Computed values

r2SCAN+rVV10 predicts that amorphous Ge30Se55Te15 (remark: a learned potential made the glass) has a density (d) of 4.400 g/cm3, an elastic modulus of 15.0 GPa, a mean coordination number (MCN) of 2.61, an average bond distance of 2.435 angstrom and a formation energy per atom (E$_{form}$) of -0.142 eV/atom.
r2SCAN+rVV10 gives amorphous silicon yttrium oxynitride (Y/(Si+Y) = 0.11, N/(N+O) = 0.87) (remark: a learned potential made the glass) a density (d) of 3.249 g/cm3, an elastic modulus of 206 GPa, a mean cationic coordination number ⟨CN⟩ of 4.22, an average bond distance of 1.832 angstrom and a formation energy per atom (E$_{form}$) of -1.40 eV/atom.
r2SCAN+rVV10 predicts that amorphous La$_{0.56}$Al$_{0.33}$Zr$_{0.11}$O$_{1.555}$ (remark: a learned potential made the glass) has a density (d) of 5.319 g/cm3, an elastic modulus of 91.0 GPa, a mean cationic coordination number ⟨CN⟩ of 5.85, an average bond distance of 2.282 angstrom and a formation energy per atom (E$_{form}$) of -3.58 eV/atom.
r2SCAN with HSE06's shift gives amorphous Si61N39 at 2.563 g/cm³ (remark: a learned potential made the glass; this method failed a lab check: refractive index) a n at 633 nm of 3.028.